Simulation summary

crystal	symmetry	system	functional	remark	result
monoclinic TiZr2TaSe8	#12	-	HSE06+D3(BJ)	-	electronic DOS in a window of about ±0.4 eV centered on the Fermi energy 0.253 states/eV per atom
cubic Bi5S8	#216	P on the S site (3-fold site), substituted fraction x = 1/16	HISS	doubtful: the cells may differ in a second way, such as a distortion that only some of them made, so their differences needn't come from the stated change	electronic DOS in a window of about ±0.4 eV centered on the Fermi energy 0.153 states/eV per atom
orthorhombic Ti2RuPt5	#55	neutral Ti-on-Ru antisite, calculated in a cell of 32 atoms	r2SCAN+SOC	-	electronic DOS in a window of about ±0.4 eV centered on the Fermi energy 0.542 states/eV per atom
triclinic Y3NiAl3	#2	neutral Al vacancy (next to 2 Al and 3 Ni), calculated in a cell of 28 atoms	r2SCAN+rVV10	-	electronic DOS in a window of about ±0.4 eV centered on the Fermi energy 0.764 states/eV per atom
trigonal Nb4Mo5	#164	-	r2SCAN+SOC	-	electronic DOS in a window of about ±0.4 eV centered on the Fermi energy 0.547 states/eV per atom
trigonal Ta2WMoS8	#156	neutral Mo-on-Ta antisite (site 1 of 2), calculated in a cell of 48 atoms	r2SCAN+SOC	-	electronic DOS in a window of about ±0.4 eV centered on the Fermi energy 0.287 states/eV per atom
cubic BaInBi4	#216	-	DFT (LDA)	doubtful	electronic DOS in a window of about ±0.4 eV centered on the Fermi energy 0.577 states/eV per atom
trigonal TiV3C2P2	#156	neutral N interstitial, calculated in a cell of 32 atoms	hybrid DFT (HSE06)	-	electronic DOS in a window of about ±0.4 eV centered on the Fermi energy 0.314 states/eV per atom
monoclinic Y8P3S4	#12	-	DFT (LDA)	-	electronic DOS in a window of about ±0.4 eV centered on the Fermi energy 0.367 states/eV per atom
tetragonal WGe2	#139	Ni on the Ge site, dopant: Ni, 25%	revTPSS	-	electronic DOS in a window of about ±0.4 eV centered on the Fermi energy 0.837 states/eV per atom
La3Sc2Ge3	P63/mcm	Hf substituting for Sc, 1 in 8	DFT-PBEsol	-	electronic DOS in a window of about ±0.4 eV centered on the Fermi energy 1.070 states/eV per atom
Ta2PdC	R-3m	neutral Pd vacancy, 28-atom cell	DFT (r2SCAN)	-	electronic DOS in a window of about ±0.4 eV centered on the Fermi energy 0.509 states/eV per atom
Ca2IrCuN	P4/mmm	neutral N vacancy, 30-atom cell	SG4	-	electronic DOS in a window of about ±0.4 eV centered on the Fermi energy 0.386 states/eV per atom
rhombohedral YScSe2	#166	Te on the Se site, substituted fraction x = 1/14	OFR2	-	electronic DOS in a window of about ±0.4 eV centered on the Fermi energy 0.575 states/eV per atom
trigonal Nb2Pt2S7Br	#156	pair in the middle configuration	HSE06+D3(BJ)	doubtful: the average over energy may be far from the value at the Fermi level itself, and can even change the other way	electronic DOS in a window of about ±0.4 eV centered on the Fermi energy 0.294 states/eV per atom
rhombohedral Zr2TiVN4	#160	-	DFT-PBEsol	-	electronic DOS in a window of about ±0.4 eV centered on the Fermi energy 0.497 states/eV per atom
NiTa2Se6	-	2D form	r2SCAN+SOC	-	electronic DOS in a window of about ±0.4 eV centered on the Fermi energy 0.184 states/eV per atom
tetragonal Pt8Au	#139	Pd on the Pt site (next to 1 Au and 11 Pt), substituted fraction x = 1/24	DFT-PBEsol	-	electronic DOS in a window of about ±0.4 eV centered on the Fermi energy 1.470 states/eV per atom
D019 WIr3	P63/mmc	Y substituting for W, 25% Y	hybrid DFT (HSE06)	-	electronic DOS in a window of about ±0.4 eV centered on the Fermi energy 0.327 states/eV per atom
trigonal Ru2CoNi3Al6	#156	-	r2SCAN+rVV10	-	electronic DOS in a window of about ±0.4 eV centered on the Fermi energy 0.461 states/eV per atom
hexagonal Ti5CuSb3	#193	-	v2-sregTM	-	electronic DOS in a window of about ±0.4 eV centered on the Fermi energy 0.728 states/eV per atom
anti-Th3P4-type Gd4Sb3	-	P on the Sb site, substituted fraction x = 1/12	DFT-PBEsol	-	electronic DOS in a window of about ±0.4 eV centered on the Fermi energy 2.804 states/eV per atom; spin polarization around the Fermi energy -74.31 %; total magnetic moment per cell 119.6 μB; maximum local spin moment 7.244 μB
MgCu2In	P63/mmc	neutral Mg-on-Cu antisite, 32-atom cell	DFT (LDA)	-	electronic DOS in a window of about ±0.4 eV centered on the Fermi energy 0.273 states/eV per atom
monoclinic Ag8AlGa5	#6	-	BEEF-vdW	-	electronic DOS in a window of about ±0.4 eV centered on the Fermi energy 0.296 states/eV per atom